First-principles data

Compound  Space group  System  Method  Remark  Result
cobalt disilicide (CoSi2)  Fm-3m  Ni diffusing by the vacancy mechanism, substituting for Co, as a complex with a vacant Co site  DFT (r2SCAN)  -  Bader charge of Ni (at the transition state) -1.07 e; magnetic moment of Ni (at the transition state) 0.0 μB; relaxation volume (at the transition state) 3.5 Å³; shortest Ni-Si distance (at the transition state) 2.29 Å
bare NiSi(010), in the setting Pnma, whose b is the shortest axis  -  surface Ni atom (bonded to 4 Si, and to C of the adsorbate; 0.3 Å above the adsorbate-free surface's top heavy atom) beside reacted Cr(CO)6 (split into C5CrO5 (on Ni and Si) and CO (on Ni)), coverage 0.89 per nm²  r2SCAN on r2SCAN+rVV10 geometries  the thin slab distorts; the surface is metastable, as it has a lower form; other products may be lower  Bader charge of Ni (ground state) -0.28 e; Bader charge of Ni (with the core hole, counting its charge) 0.04 e
ditantalum nitride (Ta2N)  P-31m  Ni hopping between interstitial positions  DFT (r2SCAN)  -  Bader charge of Ni (at the transition state) -1.02 e; magnetic moment of Ni (at the transition state) 0.0 μB; relaxation volume (at the transition state) 12.6 Å³; shortest Ni-Ta distance (at the transition state) 2.10 Å; shortest Ni-N distance (at the transition state) 2.71 Å
tantalum mononitride (TaN)  P-6m2  Ni(Ta) defect  DFT (r2SCAN)  -  Bader charge of Ni 0.36 e; magnetic moment of Ni 0.3 μB; relaxation volume -2.6 Å³; shortest Ni-N distance 2.15 Å; shortest Ni-Ta distance 2.60 Å
tungsten (W)  Im-3m  W-site Ni at the energy barrier top for 1/2[1-11] shear on (110)  DFT (r2SCAN)  -  Bader charge of Ni (on the site nearest the fault plane) -0.42 e; distance from Ni to its nearest atom (on the site nearest the fault plane) 2.623 Å; Bader charge of Ni (far from the fault) -0.32 e; distance from Ni to its nearest atom (far from the fault) 2.726 Å; relaxation volume (far from the fault) -3.9 Å³
one Ni atom on free-standing monolayer 1H-WS2 with a vacancy of one W and three of its S neighbours (cut from the upper face)  -  where it lands from above  r2SCAN+rVV10  -  Bader charge of Ni 0.28 e; Hirshfeld moment of Ni 0.05 μB; net spin moment 0 μB; shortest Ni-S distance 2.12 Å; shortest Ni-W distance 2.65 Å
single Ni atom on freestanding pristine monolayer 1H-NbS2  -  adatom at its binding site  rev-vdW-DF2  -  Bader charge of Ni 0.26 e; Hirshfeld moment of Ni 0.00 μB; net spin moment 0 μB; shortest Ni-S distance 2.11 Å; shortest Ni-Nb distance 2.74 Å
clean (110)-oriented NiAl surface  -  surface Ni atom (bonded to 6 Al and 4 Ni, and to N of the adsorbate; level with the adsorbate-free surface's top heavy atom) beside intact adsorbed NH2, adsorbed at a surface density of 1.08 × 10¹⁴ per cm²  r2SCAN on r2SCAN+rVV10 geometries  -  Bader charge of Ni (ground state) -1.15 e; Bader charge of Ni (with the core hole, counting its charge) -0.44 e
molybdenum mononitride (MoN)  Pnma  Ni(Mo) defect  DFT (r2SCAN)  -  Bader charge of Ni 0.94 e; magnetic moment of Ni 1.27 μB; relaxation volume -2.2 Å³; shortest Ni-N distance 2.13 Å; shortest Ni-Mo distance 2.76 Å
single Ni atom on free-standing monolayer 1H-MoS2 with a V_MoS3 vacancy complex (one Mo and three neighbouring S, cut from the upper face)  -  as adsorbed, incident from above  r2SCAN+rVV10  -  Bader charge of Ni 0.29 e; Hirshfeld moment of Ni 0.25 μB; net spin moment 2 μB; shortest Ni-S distance 2.13 Å; shortest Ni-Mo distance 2.74 Å
an extra Ni atom in amorphous CaMgSi2O6  -  charge 0, mean over cells  DFT (r2SCAN)  a learned potential made the glass  Bader charge of Ni (at the transition state of migration) 0.06 e; net spin moment (at the transition state of migration) 0 μB; distance from Ni to its nearest atom (at the transition state of migration) 1.88 Å; strain energy of the glass (at the transition state of migration) 1.01 eV
single Ni atom on unsupported monolayer hexagonal BN with one B vacancy at 2% equibiaxial tensile strain  -  adatom at its binding site  r2SCAN+rVV10  -  Bader charge of Ni 1.05 e; Hirshfeld moment of Ni 0.77 μB; net spin moment 1 μB; shortest Ni-N distance 1.76 Å